We ran HSE06 ΔSCF on r²SCAN geometries on the O-P pair (O_i–P_Si) in 4H-SiC in #186 (4H polytype, charge +1, on the Si site with 4 C at 1.88 to 1.89 Å and the C site with 4 Si at 1.88 to 1.90 Å, atom: P with 4 C at 1.78 to 1.82 Å, part of the defect) (remark: such values missed their lab check, which had only other elements) and found that its ΔEB(P 2p) relative to P_Si (q = +1) is -0.18 eV.